{"formula": "AlGa₂P₂Sb", "sg": "Cm", "xc": "GGA-PBEsol", "G_VRH [GPa]": 42.06, "Hill Young's modulus E_H [GPa]": 105.7, "Hill-averaged Poisson ratio": 0.256, "calculated Vickers hardness (empirical relation) [GPa]": 6.351, "v_L (polycrystal) [km/s]": 5.487}
{"formula": "HgBeS₂", "sg": "I-42d", "xc": "MACE-MPA-0 (machine-learned potential)", "G_VRH [GPa]": 30.56, "Hill Young's modulus E_H [GPa]": 79.07, "C11 [GPa]": 96.16, "C12 [GPa]": 53.43, "C13 [GPa]": 51.40, "C33 [GPa]": 75.33}
{"formula": "Cd₇S₃Te₄", "sg": "Imm2", "xc": "GGA-PBEsol", "G_VRH [GPa]": 15.34, "Hill Young's modulus E_H [GPa]": 41.52, "Hill-averaged Poisson ratio": 0.353, "v_L (polycrystal) [km/s]": 3.486, "aggregate shear-wave velocity V_S [km/s]": 1.661}
{"formula": "Na2ScSbTe4", "sg": "P2/m", "xc": "MACE-MPA-0 (machine-learned potential)", "G_VRH [GPa]": 16.37, "Hill Young's modulus E_H [GPa]": 41.03, "Hill-averaged Poisson ratio": 0.253, "v_L (polycrystal) [km/s]": 3.190, "aggregate shear-wave velocity V_S [km/s]": 1.835, "Debye temperature from elastic wave velocities [K]": 193.4}
{"formula": "MoCaN₂", "sg": "P6₃/mmc", "xc": "SevenNet-0 (machine-learned potential)", "G_VRH [GPa]": 105.2, "Hill Young's modulus E_H [GPa]": 288.3, "C11 [GPa]": 424.0, "C12 [GPa]": 283.0, "C13 [GPa]": 319.2, "C33 [GPa]": 817.3}
{"formula": "NbBaSbO₆", "sg": "Cm", "xc": "HISS", "G_VRH [GPa]": 44.76, "Hill Young's modulus E_H [GPa]": 115.7, "max. Γ phonon freq. (computed cell) [cm^-1]": 896.0, "energy of mixing ΔE_mix (reference states: BaNb₂O₆ and BaSb₂O₆, both in space group C2/m) [meV/atom]": 22.82, "Hill-averaged Poisson ratio": 0.292, "v_L (polycrystal) [km/s]": 5.370}
{"formula": "ScAlSi", "sg": "I4/mmm", "xc": "PET-OMat-S (machine-learned potential)", "G_VRH [GPa]": 49.94, "Hill Young's modulus E_H [GPa]": 127.2, "C11 [GPa]": 153.2, "C12 [GPa]": 79.88, "C13 [GPa]": 39.93, "C33 [GPa]": 216.6}
{"formula": "BiCdLiF₆", "sg": "P3", "xc": "SevenNet-0 (machine-learned potential)", "G_VRH [GPa]": 25.57, "Hill Young's modulus E_H [GPa]": 67.74, "C11 [GPa]": 88.24, "C12 [GPa]": 45.22, "C13 [GPa]": 52.49, "C33 [GPa]": 106.6}
{"formula": "TaPt2", "sg": "Immm", "xc": "PET-OMat-S (machine-learned potential)", "G_VRH [GPa]": 108.0, "Hill Young's modulus E_H [GPa]": 282.7, "relative energy E_rel (reference: I4/mmm structure) [meV/atom]": 0.040, "Hill-averaged Poisson ratio": 0.309, "v_L (polycrystal) [km/s]": 4.455, "aggregate shear-wave velocity V_S [km/s]": 2.344}
{"formula": "Zn₃CaS₄", "sg": "Amm2", "xc": "SevenNet-0 (machine-learned potential)", "remark": "doubtful: the cell is unstable against strain in DFT", "G_VRH [GPa]": 16.77, "Hill Young's modulus E_H [GPa]": 46.04, "Hill-averaged Poisson ratio": 0.373, "v_L (polycrystal) [km/s]": 4.989, "aggregate shear-wave velocity V_S [km/s]": 2.248, "Debye temperature from elastic wave velocities [K]": 266.2}
{"formula": "Al₃CuMg₃Si₂", "sg": "P-62m", "xc": "PET-OMat-S (machine-learned potential)", "G_VRH [GPa]": 40.80, "Hill Young's modulus E_H [GPa]": 103.4, "C11 [GPa]": 135.8, "C12 [GPa]": 54.85, "C13 [GPa]": 41.74, "C33 [GPa]": 121.8}
{"formula": "Ca₄GeTe₅", "sg": "I4", "xc": "PET-OMAD-S (machine-learned potential)", "G_VRH [GPa]": 25.08, "Hill Young's modulus E_H [GPa]": 61.48, "C11 [GPa]": 87.91, "C12 [GPa]": 17.98, "C13 [GPa]": 9.00, "C33 [GPa]": 88.70}
{"formula": "CoPt2Ni2", "sg": "I4mm", "xc": "SevenNet-l3i5 (machine-learned potential)", "G_VRH [GPa]": 73.29, "Hill Young's modulus E_H [GPa]": 197.6, "C11 [GPa]": 328.6, "C12 [GPa]": 130.9, "C13 [GPa]": 195.9, "C33 [GPa]": 249.5}
{"formula": "PtNi2Al", "sg": "I-4m2", "xc": "MACE-MPA-0 (machine-learned potential)", "G_VRH [GPa]": 69.66, "Hill Young's modulus E_H [GPa]": 186.8, "C11 [GPa]": 262.0, "C12 [GPa]": 154.6, "C13 [GPa]": 173.8, "C33 [GPa]": 231.8}
{"formula": "chalcopyrite cadmium tin arsenide", "xc": "PET-OMAD-S (machine-learned potential)", "G_VRH [GPa]": 24.58, "Hill Young's modulus E_H [GPa]": 64.02, "C11 [GPa]": 75.81, "C12 [GPa]": 43.71, "C13 [GPa]": 43.31, "C33 [GPa]": 73.41, "experimental value": "Young's modulus = 75.3 GPa"}
{"formula": "Al₂InP₂Sb", "sg": "Imm2", "xc": "PET-OMat-S+D3(BJ) (machine-learned potential)", "G_VRH [GPa]": 30.51, "Hill Young's modulus E_H [GPa]": 79.44, "Hill-averaged Poisson ratio": 0.302, "calculated Vickers hardness (empirical relation) [GPa]": 4.607, "v_L (polycrystal) [km/s]": 5.177, "aggregate shear-wave velocity V_S [km/s]": 2.759}
{"formula": "CuIn4AlTe8", "sg": "P-42m", "xc": "PET-OMat-S (machine-learned potential)", "G_VRH [GPa]": 13.36, "Hill Young's modulus E_H [GPa]": 33.57, "C11 [GPa]": 34.16, "C12 [GPa]": 16.17, "C13 [GPa]": 18.15, "C33 [GPa]": 33.41}
{"formula": "InBa₂PO₆", "sg": "Fm-3m", "xc": "SevenNet-0 (machine-learned potential)", "G_VRH [GPa]": 78.90, "Hill Young's modulus E_H [GPa]": 198.2, "C11 [GPa]": 204.5, "C12 [GPa]": 100.6, "C44 [GPa]": 104.4, "Hill-averaged Poisson ratio": 0.256}
{"formula": "Ga₅P₄Sb", "sg": "R3m", "xc": "GGA-PBEsol", "G_VRH [GPa]": 43.30, "Hill Young's modulus E_H [GPa]": 108.7, "C11 [GPa]": 135.9, "C12 [GPa]": 45.78, "C13 [GPa]": 36.97, "C33 [GPa]": 154.0}
{"formula": "GaZnSr", "sg": "Imm2", "xc": "PET-OMat-S (machine-learned potential)", "G_VRH [GPa]": 22.89, "Hill Young's modulus E_H [GPa]": 56.27, "Hill-averaged Poisson ratio": 0.229, "v_L (polycrystal) [km/s]": 3.582, "aggregate shear-wave velocity V_S [km/s]": 2.123, "Debye temperature from elastic wave velocities [K]": 241.8}
{"formula": "AlRu₃Ti₄", "sg": "Pmmm", "xc": "PET-OMat-S (machine-learned potential)", "G_VRH [GPa]": 76.98, "Hill Young's modulus E_H [GPa]": 201.5, "Hill-averaged Poisson ratio": 0.308, "v_L (polycrystal) [km/s]": 6.193, "aggregate shear-wave velocity V_S [km/s]": 3.259, "Debye temperature from elastic wave velocities [K]": 440.5}
{"formula": "CdMg4SSe4", "sg": "Imm2", "xc": "PET-OMAD-S (machine-learned potential)", "G_VRH [GPa]": 13.54, "Hill Young's modulus E_H [GPa]": 37.13, "Hill-averaged Poisson ratio": 0.371, "v_L (polycrystal) [km/s]": 4.289, "aggregate shear-wave velocity V_S [km/s]": 1.942, "Debye temperature from elastic wave velocities [K]": 220.7}
{"formula": "In₂Zn₂Ag₂Te₃Se₃", "sg": "P1", "xc": "GGA-PBEsol", "G_VRH [GPa]": 17.20, "Hill Young's modulus E_H [GPa]": 46.35, "max. Γ phonon freq. (computed cell) [cm^-1]": 213.0, "energy of mixing ΔE_mix (reference states: AgZnInTe₃ and AgZnInSe₃, both in space group Cm) [meV/atom]": 8.653, "Hill-averaged Poisson ratio": 0.347, "v_L (polycrystal) [km/s]": 3.548}
{"formula": "WNiF₆", "sg": "R-3", "xc": "r²SCAN", "G_VRH [GPa]": 23.39, "Hill Young's modulus E_H [GPa]": 57.86, "C11 [GPa]": 56.17, "C12 [GPa]": 9.08, "C13 [GPa]": 33.93}
{"formula": "SnHf₂SiO₈", "sg": "Cmm2", "xc": "PET-OMat-S (machine-learned potential)", "G_VRH [GPa]": 109.5, "Hill Young's modulus E_H [GPa]": 279.8, "Hill-averaged Poisson ratio": 0.278, "v_L (polycrystal) [km/s]": 6.817, "aggregate shear-wave velocity V_S [km/s]": 3.780, "Debye temperature from elastic wave velocities [K]": 556.8}
{"formula": "Ga₂Ru₃Mn", "sg": "P-3m1", "xc": "SevenNet-0 (machine-learned potential)", "G_VRH [GPa]": 46.91, "Hill Young's modulus E_H [GPa]": 130.2, "C11 [GPa]": 273.9, "C12 [GPa]": 166.4, "C13 [GPa]": 148.9, "C33 [GPa]": 267.2}
{"formula": "AlAg₈", "sg": "I4/mmm", "xc": "SevenNet-l3i5 (machine-learned potential)", "G_VRH [GPa]": 19.27, "Hill Young's modulus E_H [GPa]": 54.04, "C11 [GPa]": 121.1, "C12 [GPa]": 71.03, "C13 [GPa]": 84.14, "C33 [GPa]": 109.7}
{"formula": "WZrSi", "sg": "Pnma", "xc": "PET-OMat-S (machine-learned potential)", "G_VRH [GPa]": 110.4, "Hill Young's modulus E_H [GPa]": 275.4, "Hill-averaged Poisson ratio": 0.247, "v_L (polycrystal) [km/s]": 5.771, "aggregate shear-wave velocity V_S [km/s]": 3.345, "Debye temperature from elastic wave velocities [K]": 429.8}
{"formula": "Ga₂PdCaGe", "sg": "I4mm", "xc": "MACE-MPA-0 (machine-learned potential)", "G_VRH [GPa]": 20.38, "Hill Young's modulus E_H [GPa]": 54.72, "C11 [GPa]": 70.33, "C12 [GPa]": 37.66, "C13 [GPa]": 56.36, "C33 [GPa]": 113.9}
{"formula": "vanadium pentoxide", "sg": "C2/m", "xc": "GGA-PBEsol", "G_VRH [GPa]": 30.25, "Hill Young's modulus E_H [GPa]": 77.89, "Hill-averaged Poisson ratio": 0.287, "v_L (polycrystal) [km/s]": 5.753, "aggregate shear-wave velocity V_S [km/s]": 3.142}
{"formula": "AlGaP₂", "sg": "P2₁/m", "xc": "PET-OMAD-S (machine-learned potential)", "G_VRH [GPa]": 39.29, "Hill Young's modulus E_H [GPa]": 100.2, "Hill-averaged Poisson ratio": 0.275, "calculated Vickers hardness (empirical relation) [GPa]": 5.933, "v_L (polycrystal) [km/s]": 6.274, "aggregate shear-wave velocity V_S [km/s]": 3.496}
{"formula": "Ru₂TaZr", "sg": "P4/mmm", "xc": "PET-OMat-S (machine-learned potential)", "G_VRH [GPa]": 55.61, "Hill Young's modulus E_H [GPa]": 152.5, "C11 [GPa]": 330.0, "C12 [GPa]": 143.8, "C13 [GPa]": 174.0, "C33 [GPa]": 193.8}